DFT results

| compound | symmetry | case | method | electronic DOS in a window of about ±0.4 eV centered on the Fermi energy [states/eV per atom] |
|---|---|---|---|---|
| TaTi | P4/mmm | 3 + 3 superlattice | DFT-PBEsol | 1.770 |
| ordered Zr0.5Ti0.5Te0.25S0.25Se1.5 | #6 | 2/2 superlattice | r2SCAN+D3(BJ) | 0.301 |